OsRuN4 (P2/m), 1 + 1 superlattice
functional: DFT-r2SCAN
density: 10.67 g/cm^3
average distance from each atom to its closest neighbor: 1.599 angstrom
unit cell dimension a: 4.090 angstrom
length of lattice vector b: 2.694 angstrom
lattice parameter c: 4.905 angstrom
lattice parameter β (conventional cell): 90.02 degrees

tetragonal Zr8Rh2FeNi (P422), periodic 1/1 multilayer
functional: DFT-r2SCAN
density: 7.556 g/cm^3
average distance from each atom to its closest neighbor: 2.739 angstrom
unit cell dimension a: 6.420 angstrom
lattice parameter c: 5.600 angstrom
average nearest-neighbor distance around Fe (CN = 10): 2.742 angstrom
average nearest-neighbor distance around Ni (CN = 10): 2.800 angstrom

orthorhombic Y2SiGe (Amm2), periodic 3/3 multilayer
functional: DFT-r2SCAN
density: 5.210 g/cm^3
average distance from each atom to its closest neighbor: 2.753 angstrom
unit cell dimension a: 11.68 angstrom
length of lattice vector b: 4.284 angstrom
lattice parameter c: 10.65 angstrom
average nearest-neighbor distance around Si (CN = 2): 2.516 angstrom

rhombohedral MoWB4 (R-3m), periodic 2/2 multilayer
functional: DFT-r2SCAN
density: 9.776 g/cm^3
average distance from each atom to its closest neighbor: 1.935 angstrom
unit cell dimension a: 3.013 angstrom
lattice parameter c: 41.87 angstrom
average nearest-neighbor distance around Mo (CN = 10): 2.342 angstrom
average nearest-neighbor distance around W (CN = 10): 2.341 angstrom

hexagonal Ti3Hf (P6_3/mmc)
functional: DFT-r2SCAN
density: 7.206 g/cm^3
average distance from each atom to its closest neighbor: 2.917 angstrom
unit cell dimension a: 6.025 angstrom
lattice parameter c: 4.723 angstrom
average nearest-neighbor distance around Hf (CN = 12): 2.989 angstrom

monoclinic YPtSiGe (C2/m), periodic 2/2 multilayer
functional: DFT-r2SCAN
density: 8.490 g/cm^3
average distance from each atom to its closest neighbor: 2.591 angstrom
unit cell dimension a: 17.12 angstrom
length of lattice vector b: 4.127 angstrom
lattice parameter c: 8.520 angstrom
lattice parameter β (conventional cell): 90.02 degrees

cubic Y3ZnN (Pm-3m)
functional: DFT-r2SCAN
density: 5.314 g/cm^3
average distance from each atom to its closest neighbor: 2.580 angstrom
unit cell dimension a: 4.765 angstrom
average nearest-neighbor distance around Y (CN = 2): 2.382 angstrom

monoclinic IrRhGe2 (P2_1/c), periodic 2/2 multilayer
functional: DFT-r2SCAN
density: 11.93 g/cm^3
average distance from each atom to its closest neighbor: 2.479 angstrom
unit cell dimension a: 6.833 angstrom
length of lattice vector b: 6.371 angstrom
lattice parameter c: 5.632 angstrom
lattice parameter β (conventional cell): 90.02 degrees

hexagonal Y2Ag2SiGe (P-6m2), periodic 1/1 multilayer
functional: DFT-r2SCAN
density: 6.513 g/cm^3
average distance from each atom to its closest neighbor: 2.743 angstrom
unit cell dimension a: 4.395 angstrom
lattice parameter c: 7.535 angstrom
average nearest-neighbor distance around Si (CN = 3): 2.537 angstrom
average nearest-neighbor distance around Ge (CN = 3): 2.537 angstrom

ZrTaV4 (Pmma), 2 + 2 superlattice
functional: DFT-PBEsol
density: 8.634 g/cm^3
average distance from each atom to its closest neighbor: 2.623 angstrom
unit cell dimension a: 5.020 angstrom
length of lattice vector b: 5.078 angstrom
lattice parameter c: 7.181 angstrom
average nearest-neighbor distance around Ta (CN = 16): 2.975 angstrom

hexagonal Al2SbAs (P-6m2), periodic 1/1 multilayer
functional: DFT-r2SCAN
density: 5.022 g/cm^3
average distance from each atom to its closest neighbor: 2.702 angstrom
unit cell dimension a: 3.824 angstrom
average nearest-neighbor distance around As (CN = 6): 2.654 angstrom
average nearest-neighbor distance around Sb (CN = 6): 2.848 angstrom

cubic Ti (Im-3m)
functional: DFT-r2SCAN
density: 4.614 g/cm^3
average distance from each atom to its closest neighbor: 2.818 angstrom
unit cell dimension a: 3.254 angstrom
average nearest-neighbor distance around Ti (CN = 8): 2.818 angstrom
lab value: density 4.4 g/cm³ (β, bcc, high-temperature phase), a = 3.307 Å (β, bcc, above 882 C)

monoclinic SrMgNiPdSi2 (P2/m), periodic 1/1 multilayer
functional: DFT-r2SCAN
density: 4.999 g/cm^3
average distance from each atom to its closest neighbor: 2.577 angstrom
unit cell dimension a: 7.265 angstrom
length of lattice vector b: 4.186 angstrom
lattice parameter c: 7.278 angstrom
lattice parameter β (conventional cell): 90.21 degrees

trigonal GeBr2 (P-3m1)
functional: r2SCAN+rVV10
density: 4.434 g/cm^3
average distance from each atom to its closest neighbor: 2.812 angstrom
unit cell dimension a: 3.988 angstrom
lattice parameter c: 6.322 angstrom
average nearest-neighbor distance around Br (CN = 3): 2.812 angstrom

ZrTiO4 (Pmma), 2 + 2 superlattice
functional: DFT-HSE06
density: 4.399 g/cm^3
average distance from each atom to its closest neighbor: 1.978 angstrom
unit cell dimension a: 3.891 angstrom
length of lattice vector b: 3.873 angstrom
lattice parameter c: 10.17 angstrom
average nearest-neighbor distance around Ti (CN = 6): 1.968 angstrom
lab value: ZrTiO4 (orthorhombic, Pbcn): density 5.15 g/cm³ (theoretical density from unit cell)

rhombohedral Hf2Au2InGa (R3m), periodic 2/2 multilayer
functional: DFT-r2SCAN
density: 12.31 g/cm^3
average distance from each atom to its closest neighbor: 2.708 angstrom
unit cell dimension a: 4.468 angstrom
lattice parameter c: 43.80 angstrom
average nearest-neighbor distance around In (CN = 4): 2.762 angstrom
average nearest-neighbor distance around Ga (CN = 4): 2.712 angstrom

monoclinic CrIrCo (P2_1/m)
functional: DFT-r2SCAN
density: 14.15 g/cm^3
average distance from each atom to its closest neighbor: 2.496 angstrom
unit cell dimension a: 4.456 angstrom
length of lattice vector b: 4.082 angstrom
lattice parameter c: 4.492 angstrom
lattice parameter β (conventional cell): 119.5 degrees

tetragonal WMoRuRh (P4/mmm), periodic 2/2 multilayer
functional: DFT-r2SCAN
density: 13.69 g/cm^3
average distance from each atom to its closest neighbor: 2.735 angstrom
unit cell dimension a: 2.757 angstrom
lattice parameter c: 15.45 angstrom
average nearest-neighbor distance around Rh (CN = 12): 2.754 angstrom
average nearest-neighbor distance around Ru (CN = 12): 2.742 angstrom

wurtzite GaAs
functional: DFT-r2SCAN
remark: doubtful
density: 5.280 g/cm^3
lab value: GaAs (cubic, F-43m): density 5.32 g/cm³ (298 K)

rhombohedral LiSmTe2 (R-3m)
functional: DFT-PBEsol
density: 5.997 g/cm^3
average distance from each atom to its closest neighbor: 3.034 angstrom
unit cell dimension a: 4.402 angstrom
lattice parameter c: 20.42 angstrom
average nearest-neighbor distance around Te (CN = 6): 3.060 angstrom

monoclinic HfTiSeTe3 (Pm)
functional: r2SCAN+D3(BJ)
density: 6.877 g/cm^3
average distance from each atom to its closest neighbor: 2.692 angstrom
unit cell dimension a: 6.599 angstrom
length of lattice vector b: 3.815 angstrom
lattice parameter c: 6.600 angstrom
lattice parameter β (conventional cell): 90.13 degrees

tetragonal Cu2AlGaS4 (I-4), periodic 1/1 multilayer
functional: DFT-HSE06
density: 3.884 g/cm^3
average distance from each atom to its closest neighbor: 2.284 angstrom
unit cell dimension a: 5.355 angstrom
lattice parameter c: 10.50 angstrom
average nearest-neighbor distance around Ga (CN = 4): 2.290 angstrom
average nearest-neighbor distance around Al (CN = 4): 2.264 angstrom

Y2Pt4PbGe (P-3m1), 1 + 1 superlattice
functional: DFT-r2SCAN
density: 12.89 g/cm^3
average distance from each atom to its closest neighbor: 2.777 angstrom
unit cell dimension a: 4.479 angstrom
lattice parameter c: 9.175 angstrom
average nearest-neighbor distance around Pb (CN = 6): 2.755 angstrom
average nearest-neighbor distance around Ge (CN = 6): 2.687 angstrom

tetragonal SnSiO4 (I4_1/a)
functional: DFT-r2SCAN
density: 5.975 g/cm^3
average distance from each atom to its closest neighbor: 1.725 angstrom
unit cell dimension a: 4.668 angstrom
lattice parameter c: 10.75 angstrom
average nearest-neighbor distance around Sn (CN = 8): 2.202 angstrom